According to r2SCAN, IrY2Si2 [C2/m] has a principal component of the electric field gradient at the iridium site of 13.3 ×10²¹ V/m², a η of the EFG at Ir of 0.82, an absolute value of the nuclear quadrupole coupling constant of iridium of 263 MHz and a position of the highest-frequency peak in the iridium NQR spectrum of 146 MHz.
According to r2SCAN, Ga3IrCa3 [C2/m] has a principal component of the electric field gradient at the iridium site of 8.27 ×10²¹ V/m², a η of the EFG at Ir of 0.75, an absolute value of the nuclear quadrupole coupling constant of iridium of 163 MHz and a position of the highest-frequency peak in the iridium NQR spectrum of 89.0 MHz.
At the r2SCAN level, Ga4PtRhSr2 [Amm2] shows a principal component of the electric field gradient at the platinum site of 19.9 ×10²¹ V/m² and a η of the EFG at Pt of 0.34.
At the r2SCAN level, AuPt2V [P4/mmm] shows a principal component of the electric field gradient at the gold site of 7.29 ×10²¹ V/m², a η of the EFG at Au of 0.03, an absolute value of the nuclear quadrupole coupling constant of gold of 96.5 MHz and a position of the highest-frequency peak in the gold NQR spectrum of 48.2 MHz.
At the r2SCAN level, Ga3IrZr2 [Cm] shows a principal component of the electric field gradient at the iridium site of 13.7 ×10²¹ V/m², a η of the EFG at Ir of 0.96, an absolute value of the nuclear quadrupole coupling constant of iridium of 270 MHz and a position of the highest-frequency peak in the iridium NQR spectrum of 154 MHz.
At the r2SCAN+rVV10 level, HgIn2Se3 [C2/m] shows a principal component of the electric field gradient at the mercury site of -39.5 ×10²¹ V/m², a η of the EFG at Hg of 0.45, an absolute value of the nuclear quadrupole coupling constant of mercury of 370 MHz and a position of the highest-frequency peak in the mercury NQR spectrum of 191 MHz.
According to r2SCAN, Zn8Ir4Y [I4/mmm] has a principal component of the electric field gradient at the iridium site of -28.5 ×10²¹ V/m², a η of the EFG at Ir of 0.06, an absolute value of the nuclear quadrupole coupling constant of iridium of 562 MHz and a position of the highest-frequency peak in the iridium NQR spectrum of 281 MHz.
At the r2SCAN level, HgRu2Y3 [P4/mmm] shows a principal component of the electric field gradient at the mercury site of -6.51 ×10²¹ V/m² and a η of the EFG at Hg of 0.00.
At the r2SCAN level, PtSc2B6 [Pbam] shows a principal component of the electric field gradient at the platinum site of -4.07 ×10²¹ V/m² and a η of the EFG at Pt of 0.17.
At the r2SCAN level, AuLaO2 [P6_3/mmc] shows a principal component of the electric field gradient at the gold site of -44.2 ×10²¹ V/m² and a η of the EFG at Au of 0.00.
According to r2SCAN, AgIr4La2Ge3 [P-4m2] has a principal component of the electric field gradient at the silver site of -0.08 ×10²¹ V/m².
According to r2SCAN, Ir2GdB2 [Fddd] has a principal component of the electric field gradient at the iridium site of 23.4 ×10²¹ V/m² and a η of the EFG at Ir of 0.15.